Computed values

We ran r2SCAN+rVV10 on Ag1 Nb2 Te4 in C2/m and found that its B_0 is 62 GPa. We ran a learned potential, on slabs that it relaxed and DFT didn't on MgCrO4 in Cmcm and found that its mean surface energy γ of the equilibrium morphology (slabs relaxed by ML force field, not by DFT) is 0.67 J/m2, its percentage area of the dominant form in the equilibrium habit, from slabs optimised with a machine-learned interatomic potential and not DFT is 34 %, its flatness of the equilibrium crystal shape from slabs relaxed with a machine-learning potential rather than DFT is 1.23, its elongation of the Wulff construction from slabs optimized with a machine learning interatomic potential but not with DFT is 1.21 and its Wulff shape sphericity (MLIP-relaxed slabs, no DFT relaxation) is 0.92.